Simulation summary

DFT (PBE) gives defect pyrochlore AgTaO3 (+2.4% biaxial (110) strain at constant perpendicular cell length) an E(ε) − E(0) of 14.89 meV atom⁻¹ and an average in-plane stress (tensile positive) of 6.457 GPa.
SevenNet-l3i5 (machine-learned potential) gives Ag3In4Sb [Pm] (applied [100]–[010] shear of +2.25%) an E(ε) − E(0) of 0.366 meV atom⁻¹ and a τ_shear of 0.211 GPa.
DFT (PBEsol) predicts that a nanosheet of PbCl2 (strained +3% along both in-plane axes) has an E(ε) − E(0) of 5.601 meV atom⁻¹ and a mean in-plane stress (σ_xx + σ_yy)/2 (negative in compression) of 0.614 N/m.
MACE-MPA-0 (machine-learned potential) predicts that GaAlO3 [Cm] (-0.8% (100) biaxial strain) has an E(ε) − E(0) of 1.088 meV atom⁻¹ and an average in-plane stress (tensile positive) of -2.143 GPa.
PET-MAD-S 1.6 (machine-learned potential) gives WGe2 [I4/mmm] (applied [100]–[001] shear of +4.5%) an E(ε) − E(0) of 13.32 meV atom⁻¹ and a τ_shear of 6.394 GPa.
PET-OMat-S (machine-learned potential) gives a sheet of HfTaTe4 (+3% biaxial strain in its plane) an E(ε) − E(0) of 15.19 meV atom⁻¹ and a mean in-plane stress (σ_xx + σ_yy)/2 (negative in compression) of 1.798 N/m.
DFT (PBEsol) gives GeSnO4 [Cmmm] (uniaxial strain ε = +1.5% along [010]) an E(ε) − E(0) of 2.676 meV atom⁻¹ and a uniaxial stress (tension positive) of 5.634 GPa.
DFT (PBEsol) gives Sc3AlN4 [R-3m] ([11-20] axis strained by +2%, remaining dimensions unchanged) an E(ε) − E(0) of 5.335 meV atom⁻¹ and a uniaxial stress (tension positive) of 8.293 GPa.
PET-OMat-S (machine-learned potential) predicts that IrCo7 [P-6m2] (+3% (0001) biaxial strain) has an E(ε) − E(0) of 24.44 meV atom⁻¹ and an average in-plane stress (tensile positive) of 10.59 GPa.
PET-MAD-S 1.6 (machine-learned potential) gives Al5GaP6 [P31m] (+1.6% biaxial strain in the (0001) plane, other dimensions held) an E(ε) − E(0) of 6.505 meV atom⁻¹ and an average in-plane stress (tensile positive) of 3.080 GPa.
EAM (force field) predicts that TiFe3Co2 [Cmmm] (-2% biaxial strain in the (010) plane) has an E(ε) − E(0) of 10.38 meV atom⁻¹ and an average in-plane stress (tensile positive) of -7.189 GPa.
EAM (force field) predicts that Mo6Co7 [R-3m] (-0.8% (0001) biaxial strain) has an E(ε) − E(0) of 2.010 meV atom⁻¹ and an average in-plane stress (tensile positive) of -2.998 GPa.
optB88-vdW predicts that zinc-blende SiGe [F-43m] (+1.6% biaxial (001) strain at constant perpendicular cell length) has an E(ε) − E(0) of 5.797 meV atom⁻¹ and an average in-plane stress (tensile positive) of 2.522 GPa.
MACE-MPA-0 (machine-learned potential) gives RhCo11 [Pmm2] (+3% (100) biaxial strain) an E(ε) − E(0) of 22.12 meV atom⁻¹ and an average in-plane stress (tensile positive) of 10.11 GPa.
r2SCAN meta-GGA predicts that Cd3ZnTe4 [Cm] (+3% biaxial strain in the (001) plane) (remark: doubtful) has an E(ε) − E(0) of 10.19 meV atom⁻¹.
MACE-MPA-0 (machine-learned potential) predicts that Ru2Co4NiPt [P2/m] (-1.5% (010) biaxial strain) has an E(ε) − E(0) of 7.529 meV atom⁻¹ and an average in-plane stress (tensile positive) of -6.557 GPa.
DFT (PBE) gives Fe2CoNi [P4/mmm] (uniaxial strain ε = -1.5% along [100]) (remark: doubtful: it includes the strain energy of another functional's geometry) an E(ε) − E(0) of 4.808 meV atom⁻¹.
DFT (PBE) predicts that Cs2O [R-3m] (-2% (0001) biaxial strain) has an E(ε) − E(0) of 2.793 meV atom⁻¹ and an average in-plane stress (tensile positive) of -0.536 GPa.
DFT (PBEsol) gives MgGeN2 [P3m1] (-0.5% (0001) biaxial strain) an E(ε) − E(0) of 0.661 meV atom⁻¹ and an average in-plane stress (tensile positive) of -1.621 GPa.
PET-OMat-S (machine-learned potential) predicts that CuCrSnS4 [Imma] (applied [100]–[001] shear of +3%) has an E(ε) − E(0) of 2.631 meV atom⁻¹ and a τ_shear of 1.407 GPa.
DFT (PBE) predicts that InGaAs2 [P3m1] (-1% (10-10) biaxial strain) has an E(ε) − E(0) of 2.028 meV atom⁻¹ and an average in-plane stress (tensile positive) of -1.157 GPa.
r²SCAN+D4 gives LaAlO3 [Imma] (+2.4% (001) biaxial strain) an E(ε) − E(0) of 15.93 meV atom⁻¹ and an average in-plane stress (tensile positive) of 10.02 GPa.
rigid-ion Morse (force field) predicts that Ba2SrZr2SnO9 [P3m1] (+2% biaxial strain in the (0001) plane) has an E(ε) − E(0) of 10.55 meV atom⁻¹ and an average in-plane stress (tensile positive) of 5.734 GPa.
CHGNet 0.3.0+D3(BJ) (machine-learned potential) gives SrCaTi2O6 [Cmcm] (-1% (001) biaxial strain) an E(ε) − E(0) of 2.033 meV atom⁻¹ and an average in-plane stress (tensile positive) of -2.894 GPa.
PET-OMat-S (machine-learned potential) predicts that Ni3In2PBr [R3m] (+2% biaxial (0001) strain at constant perpendicular cell length) has an E(ε) − E(0) of 6.374 meV atom⁻¹ and an average in-plane stress (tensile positive) of 2.764 GPa.
DFT (PBE) predicts that HfZrGe2O8 [I-4] (-2.25% biaxial (001) strain at constant perpendicular cell length) has an E(ε) − E(0) of 20.58 meV atom⁻¹ and an average in-plane stress (tensile positive) of -14.01 GPa.
DFT-LDA gives rock-salt BaTe (uniaxial strain ε = +1.2% along [001]) an E(ε) − E(0) of 1.290 meV atom⁻¹ and a uniaxial stress (tension positive) of 0.965 GPa.
DFT (PBE) predicts that a nanosheet of C (uniaxial ΔL/L_0 = +1% along the in-plane direction orthogonal to a shortest lattice vector) (remark: doubtful: the k-mesh, or the interpolation on it, may be too coarse) has an E(ε) − E(0) of 1.710 meV atom⁻¹ and a σ_2D (uniaxial, tensile positive) of 2.903 N/m.
GFN1-xTB (tight binding) gives SnSi5 [P3m1] (-1% biaxial strain in the (0001) plane) an E(ε) − E(0) of 2.337 meV atom⁻¹ and an average in-plane stress (tensile positive) of -1.567 GPa.
PET-MAD-S 1.6 (machine-learned potential) gives WMo [Cmmm] (applied [100]–[001] shear of +3%) an E(ε) − E(0) of 4.737 meV atom⁻¹ and a τ_shear of 3.183 GPa.
DFT (PBEsol) gives a nanosheet of In2SeS (strained -1.2% along both in-plane axes) an E(ε) − E(0) of 2.392 meV atom⁻¹ and a mean in-plane stress (σ_xx + σ_yy)/2 (negative in compression) of -0.944 N/m.
PET-OMat-S (machine-learned potential) predicts that Sc2In2GaN5 [R3m] (uniaxial strain ε = +2% along [0001]) has an E(ε) − E(0) of 4.749 meV atom⁻¹ and a uniaxial stress (tension positive) of 6.554 GPa.